DFT results

Crystal  Theory  Remark  Electron barrier [eV]  Hole barrier [eV]  lab value
NaCl-type HoAs(100) contact on cubic ZnSe₂(100)  r2SCAN+rVV10 with HSE06 band edges  this method failed a lab check: a barrier's change between two metals on one substrate; 4f levels left out  1.09  0.561  -
kagome CoSn(10-10) contact on tetragonal BaSe₃(100)  r2SCAN+rVV10 with HSE06 band edges  this method failed a lab check: a barrier's change between two metals on one substrate  1.04  0.814  -
cubic NbN(100) contact on orthorhombic CaSc₂O₄(001)  r2SCAN+rVV10 with HSE06 band edges  this method failed a lab check: a barrier's change between two metals on one substrate  1.00  4.19  -
Pmn21 WTe2(001) on Pnma LaYO3(001)  r2SCAN+rVV10 with HSE06 band edges  this method failed a lab check: a barrier's change between two metals on one substrate  4.90  1.46  -
bcc Li(110) contact on orthorhombic Sr₃GeO(100)  r2SCAN+rVV10 with HSE06 band edges  this method failed a lab check: a barrier's change between two metals on one substrate  0.374  0.284  -
monolayer α-In₂Se₃ (tetrahedral In down)/Au(111) interface  r2SCAN+rVV10 with HSE06 band edges  this method failed a lab check: a barrier's change between two contacts, against spectra  0.510  1.03  -
Os/Si(100) interface  r2SCAN with HSE06 band edges  this method failed a lab check: a barrier's change between two contacts on one III–V crystal; this method failed a lab check: a barrier's change between two nitrides or other such compounds on Si or Ge  0.526  0.593  Os on Si: Schottky barrier for electrons 0.7 eV (300 K, n-type; average where reported values spread)
α-Ta(100) contact on tetragonal AgLaOS(001)  r2SCAN+rVV10 with HSE06 band edges  this method failed a lab check: a barrier's change between two metals on one substrate  -0.0700  2.46  -